DFT results

compound, space group, method, "non-f band gap (PBEsol, valence from the Hubbard-I limit) [eV]"
Sm2Co2Ga, Immm, DFT (PBEsol), 0.0
Sm2Os2Al, Immm, DFT (PBEsol), 0.0